First-principles data

We ran harmonic transition-state theory on RPBE//rev-vdW-DF2 on NH2(a) + O(a) → NH(a) + OH(a) on CoSi2(111) (Si-terminated) (remark: a lower minimum lies just before the saddle) and found that its log10 of the forward rate constant in s⁻¹ at 200 °C, per site at unit coverages is 8.6, its log10 of the forward rate constant in s⁻¹ at 300 °C, per site at unit coverages is 9.3 and its log10 of the forward rate constant in s⁻¹ at 400 °C, per site at unit coverages is 9.8. When polar orthorhombic (Pca21) Hf0.75Zr0.25O2 with Sc on 6.25% of the cation sites and compensating vacancies on 1.56% of the O sites (stress-free, one quasi-random Hf23Zr7Sc2O63 cell) is calculated with r2SCAN+rVV10, the ECN(Sc) is 6.2, the mean bond length of scandium atoms is 2.137 angstrom, the ECN(Hf) is 6.7, the mean bond length of hafnium atoms is 2.127 angstrom, the ECN(Zr) is 6.7 and the mean bond length of zirconium atoms is 2.145 angstrom. We ran HSE06 on r2SCAN+rVV10 geometries on a free-standing (110) slab of tetragonal (P42/nmc) ZrO2 with 6 cation layers (clean surfaces, biaxial strain ε = -3%, indices of the 3.6 × 3.6 × 5.2 Å bulk cell) (remark: not checked against measurements; it may have no barrier to the lower form; only metastable) and found that its surface formation energy (mean of both faces, relative to the equally strained crystal) is 1.57 J/m², its ΔE vs. unstrained bulk m-phase (P21/c) is 579.3 meV per cation and its size of the vacuum-level shift from one face to the other is 0.00 eV. We ran RPBE//rev-vdW-DF2 on Co(0001) with adsorbed PO (remark: the same calculation in rev-vdW-DF2 missed its lab check) and found that its formation energy referenced to gas-phase H2O, PH3 and H2 is -0.87 eV. We ran B3LYP-D4/C-PCM on the fourth intermediate in the aqueous cleavage of the Si-N bond of SiF3-N(SiH3)2 (a cluster model of silicon nitride) by H2SO4 (3 further explicit waters, etchant at 1 mol/L, its parts already together, associative path; at this point: adduct) and found that its Si–N_LG distance (LG: leaving group) is 1.977 angstrom. We ran r2SCAN+rVV10 on the reaction SiH2Cl2(g) → SiH2Cl* + Cl* (dissociative adsorption; SiH2Cl goes to the Ge atom and Cl to the Si atom) at two bonded surface atoms (bare Si and bare Ge) on otherwise H-passivated Si(110) surface (1.25 nm² surface cell) and found that its zero-point energy correction to the activation energy from the adsorbed state is -0.01 eV, its difference in zero-point energy between the transition state and the separated reactants is 0.01 eV, its change in zero-point energy on adsorption, before reaction is 0.02 eV and its zero-point energy correction to the reaction energy from the separated reactants to the product is 0.04 eV. We ran r2SCAN meta-GGA on arsenic substituting for oxygen in rocksalt magnesium oxide (charge state -1) and found that its diagonal element of the isotropic on-site force-constant matrix of As is 26.0 eV/Å². When an O atom (bonded to 2 In and 2 Zn; 3.23 Å from the defect) at interstitial H (charge -1; as a hydroxyl; nearest metals Ga at 2.4 Å, In at 2.5 Å, In at 2.7 Å, In at 2.9 Å and In at 3.1 Å) in InGaZnO4 in the amorphous state is calculated with HSE06 on r2SCAN geometries (remark: such values missed their lab check; a learned potential made the glass; metals trap two of the electrons, and in HSE06 such forms are almost never as stable as charge +1; includes a lasting rearrangement of the glass; the sign means little, as η is near 1), the ¹⁷O quadrupolar coupling constant C_Q is -1.13 MHz. When Ti_W substitutional defect in amorphous WSi2 (arithmetic mean over sites) is calculated with PBEsol on r2SCAN geometries (remark: not checked against measurements; a learned potential made the glass; sites were chosen for an easy hop of the host's atom), the binding energy to a neighboring W vacancy (positive = attractive) is -0.19 eV, the jump barrier into an adjacent tungsten vacancy is 1.37 eV and the difference in vacancy-mediated diffusion activation energy from W self-diffusion, taken as barrier difference less vacancy binding energy is -0.79 eV. We ran RPBE + harmonic transition-state theory on rescaled r2SCAN geometries and vibrations on S migration by the interstitial mechanism in Rh [Fm-3m] (remark: not checked against measurements; the small cell strains the saddle, raising its energy; most of the impurity would be trapped at vacancies, so a measured diffusivity would be lower) and found that its log₁₀ D (D in m²/s) at 100 °C is -30.2, its log₁₀ D (D in m²/s) at 400 °C is -19.5, its log₁₀ D (D in m²/s) at 800 °C is -14.5, its apparent activation energy of the diffusion coefficient at 400 °C is 1.78 eV and its log10 of the diffusion pre-exponential factor D_0 (m²/s) at 400 °C is -6.2. When an In atom (bonded to 5 O; 2.94 Å from the defect) at interstitial H (charge -1; as H on metal; nearest metals In at 1.8 Å, Zn at 2.0 Å, In at 2.8 Å, In at 2.9 Å and Ga at 2.9 Å) in amorphous multicomponent oxide with In, Ga and Zn cations in a mole ratio of 2:1:1 is calculated with r2SCAN meta-GGA (remark: not checked against measurements; a learned potential made the glass; usually not the lowest form at this charge; without the cell's charged background, about 0.2 eV higher per unit of positive charge; with the core hole its sign may differ), the In 1s binding energy shift without final-state effects, relative to the In average in the defect-free film is 0.10 eV and the initial-state In 1s core-level binding energy shift relative to the same atom in the defect-free structure is -0.19 eV. We ran ωB97M-V//ωB97X-D3(BJ) on gaseous (CH3)3COCO (remark: not checked against measurements) and found that its EA (adiabatic) is 1.32 eV. When AlN in the flat-layer P6_3/mmc-type hexagonal structure (planarity imposed), 16.7% of cation sites occupied by La (epitaxially strained to the (0001) plane of the wurtzite phase at -1% biaxial strain, single Al40La8N48 SQS) is calculated with r2SCAN+rVV10 (remark: not checked against measurements), the ΔE relative to the wurtzite film is 466.0 meV per formula unit. We ran r2SCAN+rVV10 on r2SCAN geometries on an Ir atom dissolved interstitially in amorphous HfO2 (total charge -1, E_F halfway between the band edges, sample mean over cells with the metal at each cell's lowest-energy site) (remark: not checked against measurements; a learned potential made the glass; the glass settled further in some cells) and found that its formation energy with μ_Ir = E(bulk Ir) is 3.78 eV and its solution energy (atomic Ir reference) is -3.80 eV. We ran ωB97X-D3(BJ) on gaseous GaMe2(SMe) (name: (methanethiolato)dimethylgallium) and found that its ZPVE is 3.029 eV. When the first transition state in the aqueous cleavage of the Si-N bond of Si(NH2)3-N(SiH3)2 (a cluster model of silicon nitride) by NH2OH (by its O) (3 further explicit waters, etchant at 1 mol/L, associative path; at this point: Si-O forms) is calculated with B3LYP-D4/C-PCM, the Si–N_LG distance (LG: leaving group) is 1.751 angstrom, the magnitude of the unstable-mode frequency is 83 1/cm, the forming Si–O bond distance is 2.687 angstrom and the bond angle between the attacking and departing groups is 173 deg.